DFT results

| Crystal | Symmetry | Functional | Remark | Activation barrier Ea for dissociating gaseous H2S on the surface, calculated with the RPBE functional [eV] |
|---|---|---|---|---|
| NiCu3(111) | Pm-3m, cubic | RPBE | on (111), with the saddle 0.13 eV below the gas | 0.00 |